Simulation summary

r2SCAN+rVV10 predicts that the tetragonal (P42/nmc) phase of ZrO2 doped with Tm on 6.25% of cation sites, with 1.56% of the O sites vacant for charge compensation (no applied stress, one SQS realization with cell contents Zr30Tm2O63) has a mean q_B(Tm) of 2.23 e, a mean q_B(Zr) of 2.70 e and a mean q_B(O) of -1.35 e.